Computed values

According to r2SCAN, a (102)-oriented Cr$_5$B$_3$ surface (I4/mcm, tetragonal) (no spin) has a work function φ of 4.66 eV. As measured, Cr5B3 (I4/mcm) has a work function of 2.72 eV (extrapolated to 0 K from linear high-temperature dependence).
At the r²SCAN+rVV10 level, MgAlPO (P2, monoclinic) shows a density of 2.70 g/cm^3, a formation energy with respect to competing phases of 84 meV per atom and a cohesive energy of 4.79 eV per atom.
According to r2SCAN, the (113) surface of TiW2CoB3 (Cmcm) (no spin) has an E$_{surf}$ of 3.48 J/m².
According to r²SCAN+rVV10, Ga$_2$AlSbTe$_6$ (P$\bar{1}$, triclinic) has a density of 5.34 g/cm^3, a formation energy with respect to competing phases of 49 meV per atom and a cohesive energy of 3.07 eV per atom.
According to r2SCAN, a (100)-oriented AgGaI$_4$ surface (I$\bar{4}$, tetragonal) has a VBM depth below vacuum of 6.60 eV.
At the r2SCAN level, Al$_3$B (P2/m, monoclinic) shows a magnetization M of 0.00 Bohr magnetons per atom.
According to r2SCAN, the (501) surface of Ni3Pt4 (Immm) has a work function φ of 4.89 eV.
At the AFQMC on cohesion (against r²SCAN+rVV10) level, alpha-PbO shows an AFQMC correction to the cohesive energy of 0.05 eV per atom.
At the PBEsol level, La3Ru7 (Pnma) shows a magnetization M of 0.00 Bohr magnetons per atom.
According to r2SCAN, Nb3Mn2FeC (Fd-3m) has a density of 7.86 g/cm^3, a cohesive energy of 5.67 eV per atom and a DOS(E$_F$) of 0.59 per eV per atom.
According to AFQMC on cohesion (against r²SCAN), BeCN2 (P21/c) has an AFQMC correction to the cohesive energy of -0.08 eV per atom.
At the r2SCAN level, LaNbSn$_2$ (Pmma, orthorhombic) shows a magnetization M of 0.00 Bohr magnetons per atom.
According to r2SCAN, NiAs-type MnSe has a maximal altermagnetic spin-splitting energy of 1.21 eV, a mean altermagnetic band splitting of 0.229 eV and an energy gain of the most stable altermagnetic configuration over the lowest non-altermagnetic one of 50.7 meV per magnetic atom.
At the r²SCAN+rVV10 level, CuWF$_8$ (Pnma, orthorhombic) (remark: the magnetic order is undecided) shows a maximum local magnetic moment of 0.77 μB, a saturation magnetisation μ_0M_s of 0.09 T and an E(lowest non-FM order) − E(FM) of 0.0 meV per magnetic atom.
According to r²SCAN+U, TiTaO$_3$ (P1, triclinic) has a heat of formation of -2.90 eV per atom.
According to r2SCAN, BeFeN$_2$ (I$\bar{4}$2d, tetragonal) has an average volume per atom of 8.9 Å³ per atom.